DFT results

alpha-Al2O3, Si-Cl pair (Si_Al–Cl_O), charge -1, spin 1/2, about C1 symmetry, nucleus: O with 3 Al at 1.82 to 1.88 Å and 1 Si at 2.03 Å, 2.03 Å from the atom with the most spin
functional: HSE06
smallest-magnitude principal value of the ¹⁷O hyperfine tensor: -32.4 MHz
¹⁷O A-tensor eigenvalue of intermediate magnitude: -32.9 MHz
¹⁷O HFC principal value Aii (greatest in magnitude): -58.1 MHz
core contribution to the ¹⁷O Fermi contact term: 5.70 MHz

HfZrO4 (Pc), W-F pair (W_Hf–F_O), polar orthorhombic phase, Hf and Zr in alternate (001) planes, charge 0, spin 3/2, on the O site with 2 Hf and 1 Zr at a mean 2.11 Å, about C1 symmetry, nucleus: O with 2 Zr at 2.01 to 2.14 Å and 1 W at 2.06 Å, 2.06 Å from the atom with the most spin
functional: HSE06
smallest-magnitude principal value of the ¹⁷O hyperfine tensor: 2.87 MHz
¹⁷O A-tensor eigenvalue of intermediate magnitude: -3.38 MHz
¹⁷O HFC principal value Aii (greatest in magnitude): -3.58 MHz
core contribution to the ¹⁷O Fermi contact term: 1.46 MHz

rutile SnO2, H-Ga pair (H_i–Ga_Sn), charge +1, spin 1/2, about C1 symmetry, nucleus: O with 2 Sn at 2.18 Å, 1 Ga at 2.25 Å and 1 H at 2.45 Å, with the most spin
functional: HSE06
smallest-magnitude principal value of the ¹⁷O hyperfine tensor: 80.8 MHz
¹⁷O A-tensor eigenvalue of intermediate magnitude: 81.6 MHz
¹⁷O HFC principal value Aii (greatest in magnitude): -317 MHz
core contribution to the ¹⁷O Fermi contact term: 115 MHz

C-type Y2O3, vacancy-F pair (Vac_Y–F_O), charge -1, spin 1/2, on the Y site with 6 O at a mean 2.28 Å, about C1 symmetry, nucleus: O with 4 Y at 2.26 to 2.32 Å, 2.79 Å from the atom with the most spin
functional: HSE06
remark: this charge is never the stable one
smallest-magnitude principal value of the ¹⁷O hyperfine tensor: 0.98 MHz
¹⁷O A-tensor eigenvalue of intermediate magnitude: 1.02 MHz
¹⁷O HFC principal value Aii (greatest in magnitude): -21.2 MHz
core contribution to the ¹⁷O Fermi contact term: 6.10 MHz

ZnO, S-Cu pair (S_O–Cu_Zn), charge 0, spin 1/2, about Cs symmetry, nucleus: O with 4 Zn at 1.98 to 1.99 Å, 2.85 Å from the atom with the most spin
functional: HSE06
smallest-magnitude principal value of the ¹⁷O hyperfine tensor: -2.52 MHz
¹⁷O A-tensor eigenvalue of intermediate magnitude: -2.52 MHz
¹⁷O HFC principal value Aii (greatest in magnitude): -7.23 MHz
core contribution to the ¹⁷O Fermi contact term: 1.01 MHz

MgO, Rh at the Mg position (Rh_Mg), charge 0, spin 1/2, about D4h symmetry, nucleus: O with 5 Mg at 1.98 to 2.09 Å and 1 Rh at 2.28 Å, 2.28 Å from the atom with the most spin, mean of 2 alike
functional: HSE06
smallest-magnitude principal value of the ¹⁷O hyperfine tensor: -62.9 MHz
¹⁷O A-tensor eigenvalue of intermediate magnitude: -62.9 MHz
¹⁷O HFC principal value Aii (greatest in magnitude): -108 MHz
core contribution to the ¹⁷O Fermi contact term: 11.6 MHz

monoclinic ZrO2 (P21/c), Au at the Zr position (Au_Zr), charge +2, spin 1/2, about C1 symmetry, nucleus: O with 3 Zr at 2.07 to 2.13 Å, 2.66 Å from the atom with the most spin
functional: HSE06
smallest-magnitude principal value of the ¹⁷O hyperfine tensor: 2.17 MHz
¹⁷O A-tensor eigenvalue of intermediate magnitude: 2.43 MHz
¹⁷O HFC principal value Aii (greatest in magnitude): -32.9 MHz
core contribution to the ¹⁷O Fermi contact term: 9.87 MHz

monoclinic HfO2 (P21/c), W-Sc pair (W_Hf–Sc_Hf), charge -1, spin 1, about C1 symmetry, nucleus: O with 2 Hf at 2.04 to 2.10 Å and 1 W at 2.06 Å, 2.06 Å from the atom with the most spin
functional: HSE06
smallest-magnitude principal value of the ¹⁷O hyperfine tensor: 2.95 MHz
¹⁷O A-tensor eigenvalue of intermediate magnitude: -3.67 MHz
¹⁷O HFC principal value Aii (greatest in magnitude): 7.63 MHz
core contribution to the ¹⁷O Fermi contact term: 2.39 MHz

α-quartz GeO2 (P3121), N on O's site next to N on O's site, charge -1, spin 1/2, about C1 symmetry, nucleus: O with 2 Ge at 1.73 to 1.77 Å, 2.91 Å from the atom with the most spin
functional: HSE06
remark: this charge is never the stable one
smallest-magnitude principal value of the ¹⁷O hyperfine tensor: -2.20 MHz
¹⁷O A-tensor eigenvalue of intermediate magnitude: -2.30 MHz
¹⁷O HFC principal value Aii (greatest in magnitude): -10.7 MHz
core contribution to the ¹⁷O Fermi contact term: 2.04 MHz

anatase TiO2, Co at the Ti position (Co_Ti), charge 0, spin 1/2, about C2v symmetry, nucleus: O with 1 Co at 1.92 Å and 2 Ti at 1.92 Å, 1.92 Å from the atom with the most spin
functional: HSE06
remark: a lower, rearranged state exists
smallest-magnitude principal value of the ¹⁷O hyperfine tensor: -1.12 MHz
¹⁷O A-tensor eigenvalue of intermediate magnitude: -3.55 MHz
¹⁷O HFC principal value Aii (greatest in magnitude): 7.01 MHz
core contribution to the ¹⁷O Fermi contact term: -3.13 MHz

α-quartz SiO2 (P3221), Cd on Si's site, charge +1, spin 3/2, about C1 symmetry, nucleus: O with 1 Si at 1.67 Å, with the most spin
functional: HSE06
remark: a lower, rearranged state exists
smallest-magnitude principal value of the ¹⁷O hyperfine tensor: 18.9 MHz
¹⁷O A-tensor eigenvalue of intermediate magnitude: 20.9 MHz
¹⁷O HFC principal value Aii (greatest in magnitude): -109 MHz
core contribution to the ¹⁷O Fermi contact term: 39.4 MHz

monoclinic Ga2O3, Fe-C pair (Fe_Ga–C_O), charge +1, spin 2, on the Ga site with 6 O at a mean 2.00 Å and the O site with 3 Ga at a mean 1.87 Å, about Cs symmetry, nucleus: O with 3 Ga at 1.83 to 2.08 Å and 1 Fe at 2.10 Å, 2.1 Å from the atom with the most spin, mean of 2 alike
functional: HSE06
remark: may be spin-contaminated
smallest-magnitude principal value of the ¹⁷O hyperfine tensor: -7.60 MHz
¹⁷O A-tensor eigenvalue of intermediate magnitude: -8.28 MHz
¹⁷O HFC principal value Aii (greatest in magnitude): -14.8 MHz
core contribution to the ¹⁷O Fermi contact term: 1.29 MHz